Calculated properties

* initially bare GaN(10-10), after replacing 2 N by 3 O at 6.1 places per nm², 0.99 nm² cell: r2SCAN+rVV10 (remark: from a provisional projection) mean ICOHP of the intact Ga–N back bonds before modification, for surface Ga bonded to 1 O of the added atoms -5.91 eV, ⟨ICOHP⟩ of intact Ga–N backbonds, after modification, surface Ga with 1 added O -5.69 eV
* β-Si3N4(0001) with 6.0 F and 6.0 NH per nm², after adsorbing 5.3 HF per nm², 1.50 nm² cell: r2SCAN+rVV10 (remark: a rebuilt layer, which a real surface needn't reach; from a provisional projection) mean ICOHP in the unmodified structure for the back bonds to N that remain intact when surface Si binds 2 added F and is lifted -8.20 eV, mean ICOHP per surviving Si–N back bond on the modified surface (lifted surface Si bonded to 2 of the added F atoms) -8.80 eV